Relaxed structures from a DFT study of a Ge dangling bond (backed by two Ge and one O) near the interface of HfO2 on Ge(001)

They can include metastable forms and reference structures, such as a clean host or a free molecule. Learned potentials proposed many of the starting structures, and made any amorphous part.

A reaction's end (Ge88H5Hf37O87, net moment 1 μB), relaxed in r2SCAN:
217
Lattice="11.3521 0 0 0 11.3521 0 -0.0988 -0.4446 27.7928" pbc="T T T"
Ge 0.442 2.543 0.47
Ge 8.171 5.551 0.503
Ge 5.919 8.005 0.488
Ge 2.725 0.105 0.582
Ge 10.923 9.002 0.628
Ge 8.674 0.182 0.675
Ge 5.169 3.29 0.68
Ge 3.376 5.058 0.692
Ge 9.776 7.077 1.721
Ge 7.085 9.883 1.726
Ge 4.245 6.973 1.949
Ge 4.239 1.431 1.952
Ge 1.522 4.159 1.969
Ge 1.34 10.024 1.995
Ge 10.111 1.532 2.051
Ge 6.973 4.16 2.07
Ge 11.294 5.647 3.157
Ge 5.664 11.265 3.228
Ge 2.773 8.465 3.273
Ge 8.456 8.481 3.274
Ge 8.531 2.828 3.401
Ge -0.004 0.008 3.511
Ge 2.801 2.72 3.466
Ge 5.659 5.665 3.477
Ge 7.097 1.307 4.709
Ge 1.359 7.014 4.672
Ge 4.23 9.892 4.702
Ge 4.233 4.182 4.814
Ge 9.943 4.301 4.758
Ge 7.083 7.11 4.809
Ge 9.878 9.856 4.764
Ge 1.413 1.38 4.929
Ge 2.774 5.616 6.142
Ge 11.316 8.416 6.133
Ge 2.846 -0.092 6.224
Ge 8.471 -0.078 6.177
Ge 5.686 2.736 6.151
Ge 11.305 2.832 6.224
Ge 8.499 5.671 6.193
Ge 5.621 8.489 6.185
Ge 4.281 1.348 7.617
Ge 9.883 1.358 7.597
Ge 1.405 4.23 7.627
Ge 7.082 4.185 7.566
Ge 4.189 7.03 7.568
Ge 9.92 7.051 7.633
Ge 1.382 9.819 7.574
Ge 7.069 9.877 7.616
Ge 5.674 -0.076 9.043
Ge 11.301 -0.115 8.968
Ge 2.836 2.777 9.003
Ge 8.487 2.791 9.013
Ge -0.025 5.619 9.042
Ge 5.606 5.577 8.957
Ge 2.763 8.403 9.011
Ge 8.501 8.475 9.041
Ge 1.381 1.317 10.337
Ge 7.045 6.998 10.349
Ge 7.097 1.362 10.44
Ge 9.944 4.169 10.448
Ge 4.206 9.826 10.381
Ge 4.226 4.204 10.47
Ge 1.343 7.036 10.497
Ge 9.935 9.88 10.512
Ge 2.776 -0.094 11.746
Ge 0.01 2.672 11.825
Ge 8.5 5.645 11.775
Ge 5.597 8.366 11.76
Ge 8.55 0.014 11.893
Ge 5.665 2.748 11.851
Ge 2.708 5.558 11.881
Ge -0.03 8.447 11.992
Ge 7.024 9.889 13.072
Ge 4.139 1.338 13.172
Ge 7.269 4.061 13.185
Ge 4.162 6.958 13.235
Ge 1.302 4.132 13.319
Ge 1.465 9.914 13.335
Ge 10.021 1.331 13.426
Ge 9.876 6.976 13.371
Ge 5.853 5.613 14.31
Ge 5.477 -0.212 14.44
Ge 8.156 8.332 14.536
Ge 10.795 5.074 14.559
Ge 3.158 8.714 14.624
Ge 2.605 2.524 14.67
Ge 9.122 3.258 14.661
O 6.724 7.197 14.72
Ge 0.247 0.065 14.888
O 4.375 9.953 15.259
O 1.465 1.32 15.532
H 6.292 0.458 15.567
O 5.792 5.181 16.036
H 11.251 5.343 15.979
O 3.52 2.818 16.121
O 2.555 8.441 16.232
O 2.965 5.61 16.346
O 7.966 8.78 16.255
O 10.867 10.772 16.324
O 8.768 2.962 16.395
O 8.427 5.896 16.678
Hf 6.545 7.086 16.86
O -0.029 7.9 17.035
O 4.908 8.003 17.247
O 4.29 0.495 17.311
Hf 1.813 6.885 17.424
O 8.039 0.476 17.465
O 5.775 2.992 17.49
Hf 7.488 4.152 17.482
Hf 3.973 4.389 17.522
O 2.05 10.629 17.542
Hf 3.974 9.761 17.562
Hf 2.402 1.3 17.664
Hf 6.161 1.059 17.918
O 0.237 5.64 17.932
Hf 0.219 9.704 18.018
O 2.185 3.316 18.098
Hf 8.144 9.803 18.129
Hf 9.803 6.718 18.203
O 6.081 10.235 18.194
O 5.832 5.582 18.381
O 0.479 1.193 18.545
Hf 9.699 1.554 18.452
O 7.6 7.678 18.521
O 9.838 10.896 18.79
O 2.799 5.666 18.881
O 1.867 8.318 18.893
O 9.838 8.618 18.882
O 8.028 2.695 18.999
O 10.452 3.459 18.963
O 8.32 5.228 18.977
Hf 0.893 4.259 19.273
O 3.938 9.878 19.585
O 2.868 1.114 19.718
O 5.74 0.946 19.831
O 4.236 3.749 19.839
Hf 6.782 6.413 19.931
O 0.535 10.189 20.061
O 7.754 10.163 20.111
O 10.231 6.124 20.179
Hf 9.063 3.988 20.464
O 5.96 8.142 20.508
Hf 0.973 0.844 20.598
O 10.077 1.36 20.574
Hf 5.752 10.22 20.558
Hf 2.413 9.079 20.744
Hf 4.414 2.069 20.839
O 1.252 2.853 20.811
Hf 3.403 5.418 20.835
Hf 9.614 10.345 20.891
O 1.251 5.424 20.999
O 7.854 5.411 21.339
O 3.345 7.343 21.329
O 5.368 5.764 21.473
O 10.463 3.888 21.919
Hf 10.994 6.731 21.925
O 9.538 8.538 21.872
O 4.182 9.533 22.045
O 2.022 10.836 21.967
O 8.068 2.987 22.057
O 5.455 0.305 22.206
O 0.901 8.32 22.15
O 10.909 -0.132 22.335
O 8.387 0.115 22.301
O 3.225 1.739 22.445
O 5.354 3.124 22.447
Hf 5.173 7.747 22.392
O 3.058 4.372 22.526
Hf 1.032 3.846 22.599
Hf 9.691 1.809 22.718
O 6.76 9.219 22.715
Hf 6.773 4.478 22.751
Hf 3.663 -0.119 23.243
O 0.361 2.039 23.422
O 9.569 6.416 23.358
O 6.781 6.695 23.373
Hf 0.616 9.903 23.437
O 0.692 5.692 23.499
Hf 8.4 8.198 23.62
Hf 6.901 -0.154 23.679
Hf 3.916 3.169 23.94
O 4.605 7.497 24.331
O 2.464 9.884 24.316
O 9.545 3.364 24.426
O 10.309 9.095 24.372
O 9.188 0.923 24.573
O 5.042 10.446 24.619
O 6.653 1.655 24.688
O 1.919 3.661 24.664
O 7.385 4.529 24.715
O 4.895 4.73 24.742
O 3.151 1.374 24.888
O 7.957 9.861 24.895
Hf 9.367 5.336 25.044
O 0.266 -0.14 25.137
Hf 1.174 1.682 25.259
Hf 6.099 6.306 25.289
Hf 1.528 5.595 25.379
O 8.158 6.972 25.455
Hf 3.886 9.031 25.513
Hf 8.197 2.434 25.609
O 2.279 7.517 25.637
Hf 9.698 10.609 25.597
O 11.074 5.714 26.094
H 1.56 7.947 26.167
O -0.095 2.537 26.623
H 11.141 7.245 26.553
O 5.31 7.882 26.627
O 0.126 8.14 26.842
O 8.641 4.139 26.927
O 2.638 4.996 26.921
O 8.449 0.696 26.962
H 5.545 2.468 27.053
O 3.366 9.957 27.215
O 1.585 0.912 27.544
O 6.678 6.059 27.572
O 9.778 9.917 27.649

A reaction's end (Ge88H5Hf37O87, net moment 1 μB), relaxed in r2SCAN:
217
Lattice="11.3521 0 0 0 11.3521 0 -0.0988 -0.4446 27.7928" pbc="T T T"
Ge 0.368 2.415 0.422
Ge 10.849 9.127 0.361
Ge 8.13 5.522 0.501
Ge 5.838 7.957 0.511
Ge 2.684 0.044 0.595
Ge 3.396 4.992 0.622
Ge 8.451 0.289 0.708
Ge 5.186 3.24 0.686
Ge 9.687 7.19 1.514
H 1.277 6.987 1.575
Ge 6.982 9.886 1.738
Ge 1.498 4.075 1.826
Ge 4.181 1.415 1.948
Ge 1.278 9.945 1.949
Ge 4.173 6.921 1.965
Ge 10.033 1.49 2.054
Ge 6.966 4.136 2.089
Ge 0.345 6.131 2.508
Ge 8.43 8.502 3.22
Ge 2.775 8.49 3.299
Ge 5.61 11.276 3.257
Ge 2.75 2.737 3.444
Ge 8.544 2.852 3.426
Ge 11.322 -0.021 3.469
Ge 5.638 5.65 3.469
Ge 1.319 7.018 4.628
Ge 7.068 1.319 4.699
Ge 4.205 9.914 4.728
Ge 9.844 9.858 4.736
Ge 4.197 4.183 4.797
Ge 9.913 4.293 4.832
Ge 7.069 7.114 4.776
Ge 1.372 1.371 4.899
Ge 5.653 2.747 6.142
Ge 2.728 5.617 6.11
Ge 11.281 8.418 6.103
Ge 2.816 -0.067 6.228
Ge 8.444 -0.073 6.158
Ge 11.291 2.822 6.24
Ge 8.473 5.704 6.21
Ge 5.614 8.501 6.173
Ge 4.153 7.042 7.535
Ge 4.255 1.366 7.617
Ge 9.843 1.353 7.595
Ge 1.384 4.242 7.622
Ge 7.045 4.196 7.562
Ge 9.906 7.076 7.633
Ge 1.351 9.825 7.555
Ge 7.047 9.894 7.613
Ge 5.582 5.616 8.95
Ge 5.656 -0.051 9.042
Ge 11.289 -0.092 8.967
Ge 2.828 2.812 9.002
Ge 8.468 2.813 9.009
Ge 11.314 5.644 9.038
Ge 2.753 8.43 8.998
Ge 8.498 8.513 9.035
Ge 1.369 1.353 10.326
Ge 7.034 7.04 10.328
Ge 7.075 1.388 10.442
Ge 9.928 4.196 10.438
Ge 4.189 9.852 10.38
Ge 4.211 4.233 10.468
Ge 1.336 7.065 10.49
Ge 9.916 9.912 10.513
Ge 2.76 -0.052 11.739
Ge 0.01 2.717 11.82
Ge 8.479 5.68 11.751
Ge 5.613 8.415 11.758
Ge 8.543 0.056 11.904
Ge 5.653 2.789 11.855
Ge 2.716 5.606 11.886
Ge -0.027 8.495 11.988
Ge 7.022 9.935 13.102
Ge 4.123 1.372 13.17
Ge 7.242 4.126 13.178
Ge 4.18 7.013 13.223
Ge 1.3 4.179 13.318
Ge 9.86 7.011 13.333
Ge 1.444 9.984 13.344
Ge 10.01 1.393 13.421
Ge 5.847 5.674 14.343
Ge 5.473 -0.151 14.47
Ge 8.173 8.362 14.546
Ge 9.095 3.324 14.636
Ge 10.785 5.128 14.551
Ge 3.183 8.793 14.573
Ge 2.598 2.569 14.676
O 6.742 7.239 14.758
Ge 0.22 0.147 14.916
O 4.38 10.006 15.275
O 1.437 1.398 15.532
H 6.282 0.553 15.575
H 11.247 5.416 15.97
O 3.567 2.817 16.097
O 5.796 5.216 16.056
O 2.551 8.43 16.129
O 8.717 3.009 16.34
O 3.013 5.606 16.298
O 8.081 8.78 16.272
O 10.81 10.887 16.36
O 8.449 5.915 16.713
Hf 6.583 7.102 16.911
O 0.045 8.004 17.155
O 4.911 7.995 17.239
O 4.304 0.522 17.402
Hf 1.921 6.916 17.385
O 2.063 10.67 17.415
O 8.112 0.513 17.51
O 5.8 2.998 17.493
Hf 7.517 4.172 17.537
Hf 4.012 4.382 17.496
Hf 3.97 9.727 17.626
Hf 2.435 1.317 17.705
O 0.312 5.683 17.816
Hf 6.196 1.064 17.968
Hf 0.262 9.841 18.017
O 6.144 10.251 18.018
O 2.186 3.336 18.059
Hf 8.163 9.858 18.112
Hf 9.864 6.783 18.202
O 5.915 5.597 18.412
Hf 9.714 1.585 18.535
O 7.649 7.701 18.55
O 0.481 1.163 18.588
O 2.288 8.395 18.75
O 2.867 5.668 18.835
O 10.48 3.515 18.887
O 8.022 2.704 19.005
O 8.401 5.226 19.036
O 9.855 8.7 18.967
O 9.869 10.962 18.989
Hf 0.91 4.333 19.222
O 4.074 9.978 19.649
O 2.858 1.131 19.741
O 4.268 3.714 19.792
O 5.784 0.905 19.892
Hf 6.873 6.411 19.987
O 0.814 10.178 19.951
O 10.395 6.205 20.055
O 7.725 10.139 20.104
Hf 9.162 3.941 20.512
Hf 0.94 0.865 20.635
O 6.007 8.12 20.582
O 10.038 1.722 20.673
Hf 2.517 9.076 20.697
Hf 5.796 10.209 20.734
Hf 4.427 2.056 20.828
O 1.231 2.889 20.768
Hf 3.459 5.389 20.793
Hf 9.545 10.027 20.904
O 1.363 5.437 20.952
O 3.393 7.31 21.308
O 7.921 5.364 21.388
O 5.418 5.719 21.467
O 9.373 8.239 21.787
O 10.553 4.379 21.911
Hf 10.962 6.611 21.932
O 0.864 8.304 21.99
O 2.059 10.842 21.985
O 10.894 -0.224 22.086
O 8.167 2.955 22.129
O 4.188 9.481 22.099
O 5.528 0.215 22.335
O 8.4 -0.071 22.372
O 3.28 1.677 22.444
O 5.391 3.071 22.428
Hf 5.158 7.671 22.435
Hf 1.061 3.896 22.549
O 3.105 4.302 22.472
Hf 9.588 1.601 22.782
Hf 6.798 4.419 22.773
O 6.751 9.128 22.811
O 0.303 2.026 23.246
Hf 3.707 -0.166 23.308
Hf 0.694 9.864 23.284
O 6.747 6.596 23.423
O 0.862 5.777 23.491
O 9.614 6.328 23.485
Hf 8.374 8.021 23.681
Hf 6.948 -0.306 23.87
Hf 3.906 3.11 23.918
O 10.328 9.023 24.069
O 2.471 9.783 24.286
O 4.527 7.39 24.366
O 9.536 3.182 24.472
O 1.876 3.622 24.606
O 9.032 0.689 24.73
O 6.556 1.564 24.69
O 7.374 4.405 24.737
O 4.907 4.642 24.719
O 5.04 10.348 24.71
O 0.25 -0.148 24.904
O 3.077 1.316 24.873
O 8.025 9.632 25.015
Hf 1.091 1.687 25.127
Hf 9.372 5.179 25.121
Hf 6.06 6.203 25.334
Hf 1.501 5.623 25.403
O 8.121 6.825 25.508
Hf 3.809 8.934 25.561
Hf 9.89 10.261 25.558
Hf 8.087 2.323 25.657
O 2.088 7.568 25.819
O 11.091 5.521 26.126
H 1.265 8.085 26.083
O 11.241 8.776 26.498
O 11.196 2.402 26.578
O 5.253 7.799 26.644
O 2.812 4.975 26.811
O 8.608 4.101 26.95
H 5.546 2.405 27.064
O 7.975 1.018 27.263
O 3.397 9.925 27.255
O 1.499 0.779 27.535
O 6.591 5.991 27.613
O 9.556 10.087 27.67

A reaction's end (Ge88H5Hf37O87, net moment 1 μB), relaxed in r2SCAN:
217
Lattice="11.3521 0 0 0 11.3521 0 -0.0988 -0.4446 27.7928" pbc="T T T"
Ge 0.46 2.526 0.492
Ge 8.202 5.567 0.498
Ge 5.925 8.006 0.492
Ge 11.014 9.087 0.505
Ge 2.755 0.099 0.625
Ge 8.647 0.208 0.663
Ge 5.209 3.293 0.681
Ge 3.395 5.037 0.683
Ge 9.89 7.089 1.594
Ge 7.099 9.884 1.721
Ge 4.252 6.963 1.943
Ge 4.288 1.434 1.956
Ge 10.112 1.522 2.049
Ge 1.556 4.137 1.979
Ge 1.359 10.032 2.04
Ge 7.008 4.174 2.071
Ge 11.324 5.641 3.127
Ge 8.543 8.48 3.197
Ge 5.691 11.255 3.24
Ge 2.796 8.457 3.284
Ge 8.555 2.835 3.405
Ge 0.008 0.021 3.53
Ge 2.84 2.711 3.474
Ge 5.683 5.669 3.473
Ge 7.122 1.307 4.71
Ge 1.377 7 4.667
Ge 4.253 9.884 4.708
Ge 4.264 4.183 4.818
Ge 9.977 4.305 4.753
Ge 7.145 7.119 4.763
Ge 9.898 9.849 4.759
Ge 1.442 1.383 4.938
Ge 2.797 5.611 6.142
Ge -0.015 8.409 6.128
Ge 2.867 -0.098 6.229
Ge 8.493 -0.084 6.176
Ge 5.71 2.734 6.155
Ge -0.02 2.833 6.229
Ge 8.525 5.672 6.178
Ge 5.671 8.482 6.163
Ge 4.3 1.345 7.617
Ge 9.91 1.351 7.595
Ge 1.428 4.229 7.631
Ge 7.109 4.187 7.561
Ge 4.225 7.028 7.554
Ge 9.94 7.047 7.629
Ge 1.402 9.811 7.574
Ge 7.091 9.873 7.615
Ge -0.032 -0.124 8.971
Ge 5.693 -0.081 9.042
Ge 2.857 2.774 9.006
Ge 8.51 2.786 9.008
Ge -0.005 5.618 9.041
Ge 5.629 5.574 8.955
Ge 2.791 8.397 9.004
Ge 8.522 8.473 9.041
Ge 1.399 1.313 10.337
Ge 7.063 6.996 10.349
Ge 7.114 1.359 10.437
Ge 9.962 4.167 10.445
Ge 4.223 9.823 10.38
Ge 4.246 4.201 10.471
Ge 1.365 7.034 10.494
Ge 9.952 9.874 10.515
Ge 2.792 -0.098 11.748
Ge 0.024 2.669 11.824
Ge 8.519 5.642 11.775
Ge 5.613 8.364 11.762
Ge 8.563 0.01 11.894
Ge 5.683 2.744 11.852
Ge 2.725 5.555 11.881
Ge -0.013 8.441 11.991
Ge 7.037 9.887 13.077
Ge 4.153 1.336 13.175
Ge 7.288 4.058 13.184
Ge 4.175 6.955 13.237
Ge 1.316 4.129 13.318
Ge 1.477 9.909 13.334
Ge 10.032 1.33 13.425
Ge 9.891 6.972 13.375
Ge 5.868 5.608 14.307
Ge 5.484 -0.216 14.447
Ge 8.166 8.326 14.54
Ge 10.81 5.069 14.562
Ge 3.164 8.708 14.631
Ge 2.611 2.519 14.672
Ge 9.134 3.255 14.667
O 6.731 7.194 14.718
Ge 0.253 0.058 14.884
O 4.375 9.954 15.263
O 1.467 1.315 15.529
H 6.294 0.452 15.577
O 5.801 5.174 16.032
H 11.267 5.339 15.982
O 3.508 2.817 16.133
O 2.549 8.438 16.234
O 7.964 8.775 16.257
O 10.864 10.767 16.316
O 8.768 2.959 16.401
O 2.96 5.611 16.359
O 8.424 5.894 16.681
Hf 6.536 7.083 16.86
O -0.04 7.897 17.036
O 4.904 8.008 17.239
O 4.277 0.498 17.32
Hf 1.799 6.883 17.43
O 8.024 0.474 17.462
O 5.762 2.991 17.494
Hf 7.475 4.149 17.477
Hf 3.955 4.383 17.537
O 2.038 10.627 17.546
Hf 3.966 9.762 17.569
Hf 2.386 1.299 17.666
Hf 6.149 1.059 17.929
O 0.22 5.641 17.941
Hf 0.206 9.701 18.017
O 2.162 3.315 18.103
Hf 8.129 9.8 18.126
Hf 9.786 6.713 18.208
O 6.066 10.235 18.191
Hf 9.682 1.555 18.445
O 5.809 5.581 18.379
O 0.461 1.192 18.544
O 7.583 7.673 18.525
O 9.824 10.894 18.781
O 2.772 5.662 18.893
O 1.852 8.316 18.897
O 9.822 8.616 18.88
O 8.006 2.687 18.999
O 10.43 3.459 18.967
O 8.296 5.223 18.979
Hf 0.87 4.257 19.284
O 3.926 9.874 19.593
O 2.847 1.106 19.722
O 5.724 0.94 19.84
O 4.213 3.744 19.84
Hf 6.758 6.407 19.933
O 0.518 10.188 20.063
O 7.736 10.162 20.106
O 10.204 6.117 20.187
Hf 9.033 3.98 20.468
O 5.936 8.136 20.504
Hf 0.953 0.846 20.598
O 10.055 1.354 20.567
Hf 5.74 10.214 20.573
Hf 2.395 9.078 20.749
Hf 4.392 2.062 20.843
O 1.237 2.852 20.818
Hf 3.381 5.413 20.844
Hf 9.594 10.349 20.884
O 1.224 5.423 21.018
O 7.821 5.396 21.342
O 3.32 7.34 21.333
O 5.341 5.763 21.478
O 10.441 3.861 21.913
Hf 10.971 6.731 21.929
O 9.517 8.542 21.856
O 1.994 10.833 21.98
O 8.045 2.983 22.075
O 4.151 9.528 22.055
O 5.418 0.305 22.211
O 0.879 8.318 22.16
O 10.883 -0.128 22.334
O 8.361 0.117 22.297
O 5.331 3.121 22.432
Hf 5.151 7.745 22.391
O 3.206 1.735 22.455
O 3.032 4.368 22.532
Hf 1.009 3.844 22.614
Hf 9.677 1.816 22.709
O 6.73 9.234 22.692
Hf 6.743 4.477 22.77
Hf 3.632 -0.126 23.258
O 9.543 6.437 23.35
O 0.347 2.025 23.424
O 6.772 6.702 23.363
Hf 0.584 9.903 23.432
O 0.628 5.668 23.532
Hf 8.376 8.213 23.604
Hf 6.871 -0.129 23.673
Hf 3.903 3.166 23.937
O 4.614 7.502 24.337
O 10.253 9.126 24.346
O 2.427 9.861 24.337
O 9.568 3.389 24.441
O 9.153 0.951 24.561
O 5.015 10.443 24.626
O 6.623 1.684 24.67
O 1.901 3.649 24.662
O 7.407 4.536 24.725
O 4.936 4.727 24.677
O 3.134 1.364 24.896
O 7.905 9.877 24.889
Hf 9.404 5.371 25.059
O 0.243 -0.148 25.163
Hf 1.161 1.687 25.258
Hf 6.115 6.314 25.286
Hf 1.474 5.578 25.423
O 8.147 6.992 25.447
Hf 3.878 9.014 25.518
Hf 8.173 2.489 25.587
O 2.303 7.443 25.647
Hf 9.637 10.639 25.576
H 1.558 7.912 26.118
O 11.059 5.722 26.163
O -0.067 2.538 26.648
O 5.311 7.883 26.634
H 0.806 9.61 26.596
O 0.43 8.72 26.717
O 8.64 4.141 26.927
O 2.663 4.927 26.902
O 8.422 0.726 26.953
H 5.576 2.465 27.052
O 3.322 9.943 27.215
O 1.571 0.863 27.578
O 6.692 6.066 27.58
O 9.735 9.935 27.622

A reaction's end (Ge88H5Hf37O87, net moment 1 μB), relaxed in r2SCAN:
217
Lattice="11.3521 0 0 0 11.3521 0 -0.0988 -0.4446 27.7928" pbc="T T T"
Ge 10.733 9.08 0.268
Ge 2.874 0.266 0.438
Ge 0.372 2.472 0.427
Ge 8.159 5.524 0.522
Ge 5.852 7.958 0.512
Ge 8.42 0.296 0.672
Ge 5.145 3.285 0.691
Ge 3.33 5.027 0.677
H 1.819 10.728 1.345
Ge 9.798 7.088 1.611
Ge 6.996 9.875 1.735
Ge 1.442 4.125 1.915
Ge 10.045 1.437 2.028
Ge 4.25 1.459 2.019
Ge 4.215 6.902 1.98
Ge 6.964 4.123 2.075
Ge 0.932 9.553 2.18
Ge 11.246 5.635 3.128
Ge 8.449 8.472 3.212
Ge 2.803 8.41 3.303
Ge 5.614 11.222 3.279
Ge 8.521 2.795 3.391
Ge 2.725 2.723 3.457
Ge 5.65 5.617 3.487
Ge 11.253 11.289 3.529
Ge 7.062 1.296 4.711
Ge 1.333 6.977 4.662
Ge 4.19 4.161 4.816
Ge 9.913 4.273 4.75
Ge 7.079 7.098 4.776
Ge 9.789 9.826 4.798
Ge 4.192 9.862 4.757
Ge 1.367 1.327 4.901
Ge 11.291 8.403 6.118
Ge 2.813 -0.096 6.242
Ge 8.41 -0.088 6.203
Ge 5.653 2.728 6.151
Ge 11.285 2.807 6.215
Ge 2.741 5.596 6.15
Ge 8.489 5.67 6.185
Ge 5.632 8.475 6.194
Ge 4.258 1.342 7.622
Ge 9.853 1.348 7.592
Ge 1.378 4.21 7.627
Ge 7.058 4.188 7.554
Ge 4.17 7.022 7.557
Ge 9.912 7.045 7.629
Ge 1.346 9.811 7.575
Ge 7.037 9.868 7.651
Ge 11.288 -0.1 8.976
Ge 2.829 2.788 9.006
Ge 8.472 2.8 9.008
Ge 5.601 5.595 8.957
Ge 11.317 5.621 9.041
Ge 2.757 8.412 9.007
Ge 8.512 8.487 9.043
Ge 5.649 -0.069 9.062
Ge 1.372 1.337 10.335
Ge 7.044 7.022 10.337
Ge 7.081 1.377 10.443
Ge 9.929 4.181 10.444
Ge 4.184 9.837 10.394
Ge 4.217 4.217 10.466
Ge 1.337 7.046 10.492
Ge 9.925 9.893 10.52
Ge 2.76 -0.065 11.752
Ge 0.013 2.703 11.823
Ge 8.488 5.667 11.762
Ge 5.616 8.4 11.759
Ge 8.55 0.042 11.901
Ge 5.66 2.777 11.856
Ge 2.723 5.591 11.883
Ge -0.019 8.48 11.991
Ge 7.027 9.926 13.094
Ge 4.13 1.364 13.173
Ge 7.251 4.109 13.185
Ge 4.183 7 13.224
Ge 1.306 4.168 13.315
Ge 9.868 7.001 13.342
Ge 10.015 1.377 13.422
Ge 1.447 9.969 13.353
Ge 5.856 5.666 14.336
Ge 5.486 -0.159 14.464
Ge 10.795 5.115 14.55
Ge 8.176 8.361 14.543
Ge 9.109 3.309 14.639
Ge 3.192 8.785 14.575
Ge 2.605 2.563 14.676
O 6.744 7.236 14.749
Ge 0.228 0.138 14.918
O 4.393 9.999 15.273
O 1.442 1.393 15.533
H 6.297 0.533 15.575
H 11.252 5.391 15.971
O 3.562 2.818 16.106
O 5.804 5.216 16.052
O 2.564 8.44 16.142
O 3.02 5.613 16.296
O 8.058 8.793 16.267
O 8.745 3 16.352
O 10.818 10.885 16.365
O 8.453 5.919 16.695
Hf 6.584 7.107 16.898
O 0.034 7.997 17.123
O 4.92 8.007 17.245
O 4.313 0.52 17.387
Hf 1.915 6.915 17.378
O 2.066 10.68 17.421
O 8.103 0.508 17.489
O 5.803 3.005 17.488
Hf 7.522 4.176 17.517
Hf 4.015 4.391 17.496
Hf 3.967 9.739 17.61
Hf 2.442 1.329 17.7
O 0.314 5.683 17.81
Hf 6.199 1.075 17.96
Hf 0.274 9.823 18.01
O 2.193 3.347 18.066
Hf 8.168 9.861 18.114
O 6.141 10.254 18.091
Hf 9.865 6.784 18.186
O 5.915 5.602 18.401
Hf 9.717 1.591 18.503
O 7.662 7.702 18.536
O 0.488 1.178 18.582
O 2.869 5.681 18.834
O 2.22 8.402 18.751
O 10.488 3.518 18.873
O 8.03 2.704 18.989
O 8.401 5.226 19.013
O 9.868 8.7 18.957
O 9.867 10.97 18.965
Hf 0.913 4.343 19.224
O 4.041 9.98 19.629
O 2.867 1.145 19.738
O 4.273 3.725 19.799
O 5.786 0.928 19.881
O 10.396 6.19 20.041
Hf 6.876 6.42 19.966
O 0.773 10.185 19.961
O 7.747 10.14 20.111
Hf 9.175 3.952 20.488
O 5.997 8.129 20.545
Hf 0.938 0.882 20.62
O 10.052 1.729 20.659
Hf 2.499 9.081 20.692
Hf 5.792 10.216 20.675
Hf 4.433 2.066 20.836
O 1.239 2.902 20.772
Hf 3.461 5.397 20.795
Hf 9.577 10.039 20.887
O 1.366 5.449 20.954
O 3.394 7.322 21.295
O 7.939 5.386 21.364
O 5.428 5.731 21.449
O 9.379 8.245 21.762
O 10.556 4.379 21.902
Hf 10.958 6.615 21.921
O 0.862 8.313 21.99
O 2.06 10.852 21.971
O 10.9 -0.198 22.092
O 8.168 2.97 22.099
O 4.19 9.495 22.074
O 5.521 0.23 22.298
O 8.411 -0.047 22.363
O 3.279 1.696 22.448
O 5.39 3.102 22.445
Hf 5.166 7.69 22.407
O 3.109 4.329 22.489
Hf 1.064 3.908 22.554
Hf 6.82 4.437 22.742
Hf 9.595 1.624 22.766
O 6.75 9.137 22.774
Hf 3.707 -0.153 23.286
O 0.298 2.051 23.26
Hf 0.696 9.881 23.278
O 6.74 6.602 23.407
O 0.848 5.785 23.49
O 9.604 6.335 23.467
Hf 8.368 8.034 23.651
Hf 6.943 -0.287 23.828
Hf 3.908 3.131 23.936
O 10.318 9.043 24.037
O 4.535 7.401 24.344
O 2.476 9.792 24.273
O 9.512 3.209 24.457
O 1.874 3.639 24.618
O 9.031 0.719 24.727
O 6.546 1.573 24.671
O 7.346 4.424 24.718
O 5.042 10.352 24.683
O 4.855 4.653 24.818
O 0.259 -0.129 24.898
O 3.079 1.328 24.875
O 8.012 9.652 24.966
Hf 1.093 1.707 25.142
Hf 9.357 5.2 25.114
Hf 6.057 6.209 25.327
Hf 1.486 5.636 25.406
O 8.116 6.848 25.49
Hf 3.823 8.931 25.522
Hf 9.873 10.292 25.513
Hf 8.07 2.344 25.645
O 2.098 7.579 25.808
O 11.069 5.56 26.115
H 1.28 8.107 26.062
O 11.252 8.824 26.459
O 11.159 2.415 26.583
O 5.23 7.783 26.648
O 8.59 4.12 26.936
O 2.701 4.976 26.877
H 5.448 2.423 27.061
O 3.423 9.958 27.222
O 7.923 1.065 27.272
O 1.579 0.913 27.46
O 6.636 6.021 27.627
O 9.445 10.064 27.576
